DFT results

Q: What does r²SCAN with HSE06 band edges + a polaron self-interaction correction give for Cd on Si's site in alpha-quartz SiO2 in P3221 (remark: an unsure finite-size correction; the host's gap may be too narrow; the carriers probably lie mostly on the host's atoms)?
A: The E(-/2-) - E_VBM is 4.29 eV and the E_CBM - E(-/2-) is 3.50 eV.

Q: What does r²SCAN+rVV10 give for an antiparallel bilayer of HfS2 midway between AbC AcB and AbC BaC stacking (sites lettered from the bottom, anions in capitals, in an applied vertical field D/ε0, positive upward, atoms held fixed) (remark: not checked against measurements)?
A: The E − E(AbC AcB) at 2 V/nm is 12.16 meV per unit cell.

Task: estimate the r²SCAN+rVV10//rev-vdW-DF2 result for the reaction Ru(tmm)(CO)3(g) + CH3OH(g) → Ru(s) + CH3C(CH2)CH3(g) + HCHO(g) + 3 CO(g) (tmm: trimethylenemethane) (remark: this method missed its lab check, putting depositions too far uphill).
Answer: ΔE_el for the reaction 2.70 eV, Gibbs reaction energy at 200 °C, all gases at 1 bar each 0.29 eV, Gibbs reaction energy at 300 °C, all gases at 1 bar each -0.16 eV and Gibbs reaction energy at 400 °C, all gases at 1 bar each -0.61 eV

Task: estimate the HSE06 on r²SCAN geometries result for an O atom (bonded to 2 In and 1 Zn; 3.77 Å from the defect) at interstitial H (charge -1; as H on metal; nearest metals In at 1.8 Å, Ga at 2.1 Å, Ga at 2.6 Å, Ga at 2.8 Å and Ga at 2.8 Å) in amorphous InGaZnO4 (cooled at 3 K/ps) (remark: such values missed their lab check; a learned potential made the glass; usually not the lowest form at this charge; includes a lasting rearrangement of the glass; the sign means little, as η is near 1).
Answer: ¹⁷O C_Q 4.72 MHz

Task: estimate the DFT-r2SCAN result for a substitutional manganese impurity at the germanium site (Mn_Ge) in zinc blende GeSi.
Answer: unpaired electron number in the q = +1 state 2, unpaired electron number in the q = 0 state 3, unpaired electron number in the q = -1 state 4, unpaired electron number in the q = -2 state 5, Mn local moment for q = +1 (PAW sphere) 3.20 Bohr magnetons and Mn local moment for q = 0 (PAW sphere) 3.42 Bohr magnetons

Task: estimate the r²SCAN+rVV10//rev-vdW-DF2 result for the reaction 3 MoO2Br2(g) + 4 CO(g) → Mo(s) + 2 MoOBr3(g) + 4 CO2(g) (remark: this method missed its lab check, putting depositions too far uphill).
Answer: ΔE_el for the reaction -3.12 eV, Gibbs reaction energy at 200 °C, all gases at 1 bar each -1.98 eV, Gibbs reaction energy at 300 °C, all gases at 1 bar each -1.79 eV and Gibbs reaction energy at 400 °C, all gases at 1 bar each -1.62 eV

Q: What does transition-state theory on HSE06-D3(BJ)//r²SCAN+rVV10 give for the reaction O-H* + HfCp(NMe2)3 → O-Hf(C5H5)(NMe2)2* + HNMe2 (HfCp(NMe2)3 = (cyclopentadienyl)tris(dimethylamido)hafnium) at a full inhibitor layer of trichloro(propyl)silane (bound by Si(nPr)Cl3 + H* → SiC3H7Cl2* + HCl; 2.5 per nm²), less one molecule per cell, on amorphous HfO2 with 6.7 OH per nm² (1.19 nm² cell, gas at 10 Pa) (remark: not checked against measurements; a surface atom is drawn up, over an unknown barrier; from a constrained structure, not a true saddle; one patch of a glass that a learned potential made; the top may be a constrained point on the way into the layer; with estimated vibrations)?
A: The common logarithm of the net per-site reaction rate in s⁻¹ at 150 °C, competition from other reactions ignored is -11.8, the common logarithm of the net per-site reaction rate in s⁻¹ at 250 °C, competition from other reactions ignored is -10.9 and the common logarithm of the net per-site reaction rate in s⁻¹ at 350 °C, competition from other reactions ignored is -10.3.

Task: estimate the r²SCAN-D4//ωB97X-D3(BJ) result for the gas-phase ion-pair formation e⁻ + Mo(NtBu)2H2 → Mo(NtBu)2H⁺ + H⁻ + e⁻ (remark: not checked against measurements).
Answer: thermochemical threshold E_th(0 K) 8.84 eV

Q: What does rev-vdW-DF2 give for Ru_2 on H-terminated Ge(100)-(2×1), one H per dimer atom (best structure found, including reacted configurations) (remark: the same calculation in r2SCAN+rVV10 missed its lab check; may include a change of the surface itself; it reacts with the surface, and a lower structure may well be missing)?
A: The average adatom–adatom binding energy per atom of the cluster, isolated-adatom reference (positive = attractive) is 0.27 eV, the E_f/atom, referenced to the bulk metal is 1.92 eV and the binding energy per atom relative to free atoms (positive = bound) is 5.24 eV.

Task: estimate the rev-vdW-DF2//r²SCAN+rVV10 result for the removal of one surface atom as NH3(g) on β-Si3N4(0001) with 6.0 NH2 and 6.0 NH per nm², after adsorbing 1.3 HCl per nm² (1.50 nm² cell) (remark: not checked against measurements; an upper bound).
Answer: ΔE_rem (minimum over sites found, any ligands supplied by the surface) 0.82 eV

Task: estimate the transition-state theory on rev-vdW-DF2//r²SCAN+rVV10 result for the reaction [C4H10O3P]H* + HfCp(NMe2)3 → [C4H10O3P]Hf(C5H5)(NMe2)2* + HNMe2 (HfCp(NMe2)3 = (cyclopentadienyl)tris(dimethylamido)hafnium) at a full inhibitor layer of butylphosphonic acid (bound by BuPO3H2 → PC4H10O3* + ½ H2; 5.4 per nm²), less one molecule per cell, on clean (110) facet of W (10 Pa gas pressure, 1.48 nm² cell) (remark: not checked against measurements; a higher saddle may lie on the way; an unconfirmed saddle; the reference layer relaxed to a lower form; with estimated vibrations).
Answer: Arrhenius parameter E_a for the rate constant from the adsorbed state at 250 °C 1.38 eV, log10 of the rate constant from the adsorbed state in s⁻¹ at 250 °C -5.1 and log10 of the reaction probability at 250 °C -20.5

Task: estimate the DFT-HSE06 result for the Se adatom on the S side of free-standing monolayer Janus 2H-MoSSe (remark: such values missed their lab check).
Answer: E(+/0) - E_VBM -0.11 eV, E_CBM - E(+/0) 2.21 eV and charge-state transition energy E(+1/0) on the absolute vacuum scale -6.18 eV